Relaxed structures from a DFT study of Ge on Zr's site next to Si on Zr's site in ZrO2 (P21/c)

They can include metastable forms and reference structures, such as a clean host or a free molecule. Learned potentials proposed many of the starting structures, and made any amorphous part.

A periodic cell (GeO96SiZr46, charge -2), relaxed in DD-r2SCAN (20.6% exact exchange):
144
Lattice="-4.2734 -10.3983 -5.2344 4.2734 -10.3983 5.2344 -11.1317 5.1992 5.2344" pbc="T T T"
Zr -3.382 -10.18 -3.739
O -4.967 -9.092 -2.688
O -4.459 -6.578 -2.514
O -4.485 -11.709 -2.442
O -2.596 -9.477 -1.86
O -2.608 -14.695 -1.828
O -7.754 -9.514 -1.811
O -2.729 -4.352 -1.743
Zr -5.979 -5.374 -1.602
Zr -6.05 -10.613 -1.497
Zr -3.8 -13.204 -1.077
Zr -8.918 -8 -1.107
Zr -3.807 -8.038 -1.102
O -2.076 -17.323 -0.806
O -7.247 -12.112 -0.78
O -2.113 -12.075 -0.783
O -12.34 -6.917 -0.81
O -7.21 -6.901 -0.813
O -2.119 -6.891 -0.763
Si -3.355 -3.331 -0.648
O -4.935 -3.779 -0.291
O -0.216 -14.292 -0.188
O -5.385 -14.325 -0.116
O -10.486 -9.135 -0.132
O -5.38 -9.121 -0.103
O -0.251 -9.142 -0.134
O -0.226 -3.952 -0.132
O -10.467 -3.927 -0.117
O -0.128 -19.403 0.038
O -4.937 -11.659 0.139
O -10.02 -6.456 0.104
O -4.93 -6.408 0.105
O -3.064 -13.888 0.78
O -8.18 -8.68 0.793
O -3.049 -8.717 0.772
O -2.793 -3.806 0.829
O -13.205 -3.562 0.765
O -8.102 -3.533 0.757
Zr -1.3 -18.016 1.088
Zr -6.489 -12.797 1.107
Zr -1.319 -12.783 1.113
Zr -11.598 -7.585 1.075
Zr -6.481 -7.59 1.073
Zr -1.342 -7.593 1.099
Zr -11.616 -2.378 1.097
Zr -6.444 -2.31 1.079
Zr -1.254 -2.349 1.135
Zr -4.215 -15.38 1.524
Zr 0.87 -15.351 1.481
Zr -9.376 -10.189 1.519
Zr -4.24 -10.194 1.547
Zr 0.819 -10.222 1.489
Zr -9.352 -4.973 1.502
Zr 0.926 -4.97 1.511
Zr -4.232 0.235 1.505
Zr -4.232 -5.081 1.584
O -2.539 -16.51 1.833
O -2.626 -11.357 1.849
O -7.665 -11.285 1.827
O -12.775 -6.101 1.824
O -7.656 -6.102 1.824
O -7.677 -0.905 1.841
O -2.539 -0.934 1.842
O -2.571 -6.209 1.924
O -0.773 -14.405 2.298
O -5.768 -3.884 2.405
O -5.772 -14.262 2.507
O -10.923 -9.055 2.474
O -5.811 -9.06 2.513
O -0.721 -9.029 2.472
O -10.907 -3.863 2.496
O -0.644 -3.841 2.51
O -5.802 1.332 2.491
O -0.294 -11.659 2.589
O -5.314 -16.937 2.731
O -10.465 -11.698 2.747
O -5.325 -6.555 2.718
O -10.444 -6.53 2.707
O -0.193 -6.507 2.733
O -5.364 -11.737 2.757
O -10.469 -1.343 2.755
O -5.348 -1.342 2.769
O -8.583 -14.712 3.411
O -3.43 -14.692 3.409
O 1.507 -9.565 3.387
O -8.598 -9.496 3.4
O -3.466 -9.506 3.415
O -8.589 -4.301 3.394
O -3.467 -4.312 3.416
O -8.626 0.892 3.406
Ge 2.958 -10.703 3.621
Zr -6.892 -15.808 3.706
Zr -12.025 -10.607 3.712
Zr -6.911 -10.618 3.726
Zr -1.714 -10.65 3.699
Zr -12.031 -5.426 3.681
Zr -6.897 -5.424 3.703
Zr -1.751 -5.42 3.738
Zr -12.007 -0.248 3.726
Zr -6.91 -0.209 3.725
Zr -9.823 -13.258 4.136
Zr -4.648 -13.21 4.138
Zr -9.789 -8.003 4.116
Zr -4.648 -8.031 4.144
Zr 0.461 -7.994 4.13
Zr -4.666 -2.82 4.144
Zr -9.829 2.434 4.117
Zr -9.782 -2.831 4.15
O -2.97 -12.102 4.447
O -8.095 -1.707 4.439
O 1.778 -12.371 4.534
O -8.104 -12.092 4.457
O -8.087 -6.89 4.452
O -2.962 -6.889 4.471
O -6.224 -9.132 5.13
O -1.094 -9.056 5.091
O -6.238 -3.932 5.07
O -10.902 -11.601 5.343
O -10.893 -6.469 5.281
O -5.762 -6.448 5.289
O -0.618 -6.439 5.346
O -5.758 -11.662 5.369
O -0.764 -11.507 5.431
O -10.903 -1.274 5.351
O -5.771 -1.267 5.363
O -10.783 3.774 5.528
O -9.033 -8.699 6.025
O -3.902 -8.69 6.036
O 1.242 -8.693 6.017
O -9.048 -3.499 6.031
O -3.912 -3.492 6.024
O -8.988 1.664 6.012
Zr -7.303 -7.576 6.339
Zr -2.19 -7.576 6.333
Zr -7.327 -2.398 6.345
Zr -5.105 -10.172 6.771
Zr -5.128 -5.01 6.782
O -3.335 -6.049 7.043
O -8.542 -11.295 7.103
O -8.568 -6.124 7.069
O -8.523 -0.899 7.062
O -6.723 -9.114 7.739
O -6.577 -3.789 7.682
O -6.017 -6.675 7.81

A periodic cell (GeO96SiZr46, charge +1, net moment 1 μB), relaxed in r2SCAN:
144
Lattice="-4.2817 -10.4501 -5.2588 4.2817 -10.4501 5.2588 -11.1779 5.2251 5.2588" pbc="T T T"
Zr -3.384 -10.309 -3.783
O -4.933 -9.11 -2.846
O -4.498 -11.784 -2.453
O -4.489 -6.553 -2.493
O -2.598 -14.816 -1.853
O -2.625 -9.58 -1.844
O -7.769 -9.538 -1.842
O -2.603 -4.316 -1.837
Zr -6.066 -10.671 -1.52
Zr -6.051 -5.426 -1.505
Zr -3.818 -13.294 -1.099
Zr -3.802 -8.072 -1.134
Zr -8.966 -8.038 -1.112
O -2.107 -17.402 -0.796
O -7.209 -12.184 -0.818
O -2.087 -12.204 -0.816
O -2.08 -6.95 -0.811
O -12.432 -6.928 -0.819
O -7.25 -6.926 -0.808
O -5.379 -14.418 -0.117
O -0.227 -14.439 -0.11
O -5.374 -9.166 -0.146
O -0.206 -9.185 -0.142
O -10.554 -9.123 -0.128
O -10.594 -3.955 -0.135
O -0.242 -4.004 -0.097
O -5.368 -3.927 -0.141
O -4.891 -11.722 0.142
O -10.086 -6.476 0.101
O -4.912 -6.478 0.128
O -3.027 -3.481 0.747
O -3.044 -13.979 0.791
O -8.2 -8.704 0.787
O -3.036 -8.736 0.785
O -13.463 -3.494 0.768
O -8.223 -3.524 0.789
Zr -1.4 -18.046 1.128
Zr -1.35 -12.854 1.106
Zr -6.485 -12.822 1.1
Zr -11.627 -7.636 1.1
Zr -6.479 -7.604 1.1
Zr -1.341 -7.608 1.109
Zr -11.676 -2.4 1.09
Zr -6.499 -2.394 1.107
Zr -1.308 -2.378 1.143
Zr 0.899 -15.464 1.537
Zr -4.277 -15.448 1.529
Zr 0.826 -10.26 1.525
Zr -9.386 -10.231 1.461
Zr -4.249 -10.224 1.525
Zr -9.414 -5.015 1.511
Zr -4.236 -4.971 1.518
Zr 0.894 -5.004 1.515
Zr -4.256 0.208 1.528
O -2.548 -16.57 1.842
O -7.645 -11.308 1.814
O -2.524 -11.345 1.832
O -12.81 -6.106 1.817
O -7.694 -6.114 1.814
O -2.521 -6.108 1.815
O -2.53 -0.882 1.822
O -7.75 -0.991 1.958
O -5.847 -14.331 2.51
O -0.66 -14.318 2.517
O -10.985 -9.116 2.506
O -5.824 -9.104 2.512
O -0.655 -9.107 2.515
O -10.993 -3.881 2.497
O -5.824 -3.879 2.469
O -0.639 -3.887 2.514
O -5.839 1.33 2.522
O -5.404 -17.005 2.741
O -0.188 -11.779 2.745
O -10.495 -6.575 2.749
O -5.357 -1.34 2.703
O -5.339 -11.788 2.77
O -5.35 -6.567 2.769
O -0.193 -6.571 2.751
O -10.52 -1.345 2.772
O -10.33 -11.645 2.895
O -8.755 -14.752 3.34
O -3.493 -14.764 3.419
O -8.643 -9.567 3.446
O 1.681 -9.612 3.442
O -3.484 -9.546 3.424
O -8.652 -4.318 3.445
O -3.461 -4.302 3.391
O -8.664 0.841 3.497
Zr -6.977 -15.883 3.707
Zr -6.925 -10.673 3.745
Zr -1.792 -10.671 3.748
Zr -12.093 -5.463 3.717
Zr -6.923 -5.462 3.723
Zr -1.791 -5.448 3.735
Zr -12.082 -0.218 3.749
Zr -12.081 -10.666 3.768
Zr -6.885 -0.22 3.78
Zr -9.865 -13.286 4.143
Zr 0.49 -13.262 4.147
Zr -9.834 -8.071 4.147
Zr -9.874 -2.846 4.118
Zr -4.708 -13.284 4.163
Zr -4.708 -8.074 4.173
Zr 0.469 -8.065 4.162
Zr -4.716 -2.806 4.168
Zr -9.876 2.436 4.201
O 2.308 -12.095 4.438
O -8.129 -12.204 4.451
O -3.002 -12.138 4.494
O -8.138 -6.936 4.485
O -2.986 -6.947 4.465
O -8.011 -1.834 4.728
O -11.427 -14.725 4.786
O -6.141 -4.092 5.035
O -1.119 -9.18 5.143
O -6.275 -9.196 5.161
O -5.622 -1.153 5.277
O -10.979 -11.783 5.404
O -5.811 -11.734 5.41
O -0.63 -11.721 5.359
O -10.956 -6.507 5.381
O -0.635 -6.51 5.382
O -10.911 -1.292 5.385
O -5.793 -6.574 5.459
O -10.803 3.737 5.587
O -3.893 -3.502 6.034
O -3.903 -8.781 6.069
O -9.102 -8.7 6.086
O 1.211 -8.726 6.053
O -9.143 -3.431 6.139
O -9.036 1.656 6.054
Si -7.934 -2.343 6.33
Zr -7.394 -7.595 6.396
Zr -2.221 -7.622 6.361
Zr -5.138 -4.951 6.708
Zr -5.112 -10.233 6.833
O -8.552 -11.323 7.075
O -3.465 -6.104 7.054
O -8.581 -6.027 7.118
O -8.489 -1.007 7.105
O -6.796 -3.085 7.312
O -6.662 -9.02 7.793
O -6.436 -6.322 8.151
Ge -8.028 -5.492 8.895

A periodic cell (GeO96SiZr46), relaxed in r2SCAN:
144
Lattice="-4.2817 -10.4501 -5.2588 4.2817 -10.4501 5.2588 -11.1779 5.2251 5.2588" pbc="T T T"
Zr -3.376 -10.286 -3.814
O -4.93 -9.118 -2.848
O -4.496 -11.794 -2.455
O -4.495 -6.554 -2.476
O -2.579 -14.814 -1.874
O -2.617 -9.56 -1.867
O -7.76 -9.534 -1.849
O -2.593 -4.308 -1.843
Zr -6.057 -10.676 -1.525
Zr -6.058 -5.432 -1.499
Zr -3.805 -13.311 -1.112
Zr -8.978 -8.057 -1.096
Zr -3.802 -8.074 -1.132
O -2.111 -17.403 -0.776
O -7.2 -12.182 -0.815
O -2.091 -12.197 -0.814
O -12.44 -6.927 -0.815
O -7.264 -6.925 -0.802
O -2.089 -6.939 -0.797
O -5.37 -9.169 -0.15
O -5.373 -14.42 -0.122
O -0.207 -14.442 -0.101
O -0.214 -9.187 -0.149
O -10.569 -9.142 -0.11
O -10.591 -3.955 -0.141
O -0.231 -4.013 -0.095
O -5.36 -3.929 -0.149
O -4.888 -11.724 0.145
O -10.092 -6.482 0.106
O -4.923 -6.485 0.135
O -13.465 -3.492 0.725
O -3.016 -3.494 0.741
O -3.035 -13.995 0.779
O -3.026 -8.752 0.774
O -8.204 -8.727 0.776
O -8.213 -3.538 0.774
Zr -1.406 -18.049 1.137
Zr -1.35 -12.863 1.105
Zr -6.489 -12.82 1.101
Zr -11.625 -7.628 1.106
Zr -6.5 -7.621 1.102
Zr -1.336 -7.613 1.11
Zr -11.698 -2.407 1.073
Zr -6.5 -2.397 1.107
Zr -1.298 -2.381 1.144
Zr -4.28 -15.45 1.531
Zr 0.9 -15.466 1.537
Zr -9.422 -10.261 1.518
Zr 0.819 -10.27 1.528
Zr -4.245 -10.229 1.525
Zr -9.423 -5.011 1.507
Zr -4.233 -4.978 1.512
Zr 0.926 -5.024 1.526
Zr -4.262 0.21 1.536
O -2.527 -11.359 1.842
O -7.658 -11.323 1.831
O -12.813 -6.104 1.815
O -7.706 -6.13 1.821
O -2.528 -6.129 1.826
O -2.537 -0.896 1.828
O -2.558 -16.578 1.858
O -7.759 -1.016 1.982
O -5.812 -3.884 2.445
O -5.844 -14.327 2.504
O -0.656 -14.323 2.517
O -10.987 -9.065 2.522
O -5.805 -9.106 2.506
O -0.661 -9.114 2.516
O -10.993 -3.876 2.49
O -0.629 -3.904 2.507
O -5.844 1.326 2.537
O -5.412 -17.003 2.748
O -5.361 -1.341 2.708
O -5.338 -11.783 2.772
O -0.194 -11.787 2.754
O -5.354 -6.572 2.774
O -0.196 -6.579 2.757
O -10.491 -6.548 2.757
O -10.52 -1.345 2.783
O -10.324 -11.513 2.977
O -8.75 -14.718 3.328
O -3.488 -14.75 3.411
O 1.673 -9.61 3.441
O -8.557 -9.454 3.418
O -3.475 -9.538 3.424
O -8.642 -4.302 3.423
O -3.447 -4.299 3.377
O -8.664 0.824 3.508
Zr -7.005 -15.879 3.693
Zr -6.931 -10.661 3.745
Zr -12.095 -5.458 3.714
Zr -6.924 -5.466 3.715
Zr -1.787 -5.453 3.736
Zr -12.029 -10.69 3.767
Zr -1.79 -10.672 3.755
Zr -12.075 -0.224 3.754
Zr -6.89 -0.249 3.811
Zr 0.5 -13.263 4.148
Zr -9.903 -13.224 4.053
Zr -9.821 -8.063 4.148
Zr -9.86 -2.847 4.127
Zr -4.715 -13.282 4.163
Zr -4.705 -8.073 4.179
Zr 0.474 -8.067 4.17
Zr -4.701 -2.805 4.156
Zr -9.875 2.426 4.201
O -8.129 -12.183 4.444
O -3.01 -12.126 4.505
O 2.31 -12.083 4.45
O -8.156 -6.887 4.523
O -2.991 -6.94 4.479
O -11.43 -14.724 4.787
O -7.982 -1.88 4.769
O -6.121 -4.087 4.985
O -1.12 -9.182 5.15
O -6.262 -9.188 5.166
O -5.602 -1.166 5.286
O -10.99 -11.805 5.438
O -5.811 -11.735 5.417
O -0.632 -11.725 5.366
O -10.964 -6.51 5.388
O -0.64 -6.512 5.391
O -10.909 -1.302 5.392
O -5.799 -6.562 5.465
O -10.794 3.732 5.589
O -3.892 -3.506 6.025
O -3.898 -8.792 6.077
O -9.082 -8.719 6.079
O 1.21 -8.739 6.054
O -9.161 -3.47 6.125
O -9.023 1.638 6.051
Zr -7.388 -7.59 6.404
Zr -2.236 -7.608 6.38
Si -7.895 -2.45 6.38
Zr -5.201 -4.904 6.711
Zr -5.111 -10.244 6.84
O -8.557 -11.336 7.087
O -8.6 -6.052 7.141
O -3.489 -6.106 7.07
O -8.476 -1.098 7.135
O -6.813 -3.312 7.316
O -6.657 -9.031 7.794
O -6.441 -6.342 8.158
Ge -8.022 -5.478 8.89

A periodic cell (GeO96SiZr46, charge -2), relaxed in r2SCAN:
144
Lattice="-4.2817 -10.4501 -5.2588 4.2817 -10.4501 5.2588 -11.1779 5.2251 5.2588" pbc="T T T"
Zr -3.393 -10.228 -3.757
O -4.984 -9.137 -2.704
O -4.492 -11.767 -2.453
O -4.469 -6.612 -2.525
O -2.604 -9.531 -1.861
O -2.615 -14.773 -1.83
O -7.781 -9.566 -1.812
O -2.735 -4.376 -1.75
Zr -5.996 -5.403 -1.607
Zr -6.067 -10.671 -1.501
Zr -3.814 -13.276 -1.084
Zr -3.82 -8.084 -1.109
Zr -8.95 -8.044 -1.114
O -2.083 -17.41 -0.812
O -7.271 -12.178 -0.789
O -2.118 -12.141 -0.793
O -12.383 -6.957 -0.819
O -7.233 -6.94 -0.823
O -2.124 -6.93 -0.773
Si -3.362 -3.347 -0.648
O -4.953 -3.798 -0.294
O -0.221 -14.367 -0.19
O -5.409 -14.398 -0.116
O -10.528 -9.182 -0.133
O -5.402 -9.168 -0.105
O -0.256 -9.19 -0.135
O -0.228 -3.974 -0.133
O -10.511 -3.948 -0.119
O -0.14 -19.507 0.028
O -4.951 -11.716 0.14
O -10.052 -6.487 0.105
O -4.945 -6.439 0.106
O -3.078 -13.952 0.791
O -3.062 -8.756 0.781
O -8.212 -8.719 0.804
O -2.803 -3.824 0.839
O -13.261 -3.571 0.777
O -8.136 -3.544 0.768
Zr -1.305 -18.101 1.096
Zr -6.511 -12.856 1.114
Zr -1.321 -12.843 1.12
Zr -11.638 -7.618 1.082
Zr -6.503 -7.623 1.08
Zr -1.346 -7.626 1.107
Zr -11.659 -2.385 1.105
Zr -1.26 -2.356 1.14
Zr -6.467 -2.318 1.085
Zr -4.235 -15.452 1.529
Zr 0.87 -15.422 1.488
Zr 0.82 -10.269 1.495
Zr -9.413 -10.237 1.523
Zr -9.391 -4.993 1.507
Zr 0.924 -4.99 1.517
Zr -4.25 0.241 1.512
Zr -4.258 -10.241 1.552
Zr -4.253 -5.102 1.589
O -2.549 -16.588 1.836
O -7.693 -11.337 1.829
O -12.822 -6.125 1.825
O -7.683 -6.125 1.824
O -7.706 -0.905 1.844
O -2.55 -0.934 1.849
O -2.635 -11.409 1.851
O -2.583 -6.239 1.929
O -0.783 -14.473 2.309
O -5.795 -3.902 2.416
O -5.8 -14.333 2.519
O -10.968 -9.1 2.485
O -5.839 -9.105 2.523
O -0.731 -9.074 2.485
O -10.953 -3.881 2.506
O -0.653 -3.859 2.522
O -5.828 1.339 2.502
O -0.291 -11.718 2.606
O -5.335 -17.022 2.745
O -10.482 -6.564 2.72
O -5.345 -6.589 2.732
O -0.193 -6.54 2.747
O -10.503 -11.762 2.76
O -5.382 -11.797 2.771
O -10.507 -1.35 2.769
O -5.367 -1.35 2.783
O -8.623 -14.791 3.433
O -3.448 -14.77 3.432
O -8.636 -9.552 3.422
O -3.483 -9.558 3.437
O 1.519 -9.601 3.4
O -8.627 -4.33 3.416
O -3.486 -4.339 3.439
O -8.661 0.893 3.429
Zr -6.921 -15.892 3.726
Zr -12.071 -10.666 3.731
Zr -6.938 -10.676 3.745
Zr -1.722 -10.707 3.718
Zr -12.077 -5.458 3.7
Zr -6.925 -5.457 3.721
Zr -12.052 -0.253 3.746
Zr -6.937 -0.215 3.744
Zr -1.76 -5.453 3.758
Zr -9.832 -8.049 4.132
Zr 0.456 -8.038 4.146
Zr -9.872 2.44 4.134
Zr -9.866 -13.327 4.155
Zr -4.673 -13.281 4.156
Zr -4.672 -8.077 4.161
Zr -9.825 -2.851 4.167
Zr -4.69 -2.84 4.161
O -8.136 -12.159 4.472
O -2.984 -12.168 4.462
O -8.117 -6.935 4.46
O -2.978 -6.929 4.488
O -8.128 -1.721 4.453
O 1.788 -12.433 4.559
O -1.107 -9.103 5.114
O -6.27 -3.954 5.095
O -6.256 -9.18 5.153
O -10.934 -6.503 5.308
O -5.785 -6.481 5.316
O -10.942 -11.661 5.37
O -5.782 -11.72 5.396
O -0.624 -6.47 5.374
O -10.945 -1.279 5.378
O -5.796 -1.274 5.389
O -0.767 -11.566 5.455
O -10.834 3.8 5.545
O -9.032 1.68 6.048
O -9.075 -8.737 6.057
O -3.925 -8.73 6.071
O 1.239 -8.733 6.05
O -9.09 -3.511 6.062
O -3.936 -3.505 6.061
Zr -7.336 -7.61 6.368
Zr -2.204 -7.61 6.365
Zr -7.362 -2.406 6.375
Zr -5.134 -10.218 6.802
Zr -5.158 -5.031 6.809
O -8.581 -11.346 7.131
O -8.601 -6.145 7.081
O -3.359 -6.077 7.071
O -8.562 -0.899 7.088
O -6.626 -3.817 7.722
O -6.759 -9.156 7.775
O -6.05 -6.702 7.853
Ge -8.181 -5.512 8.886
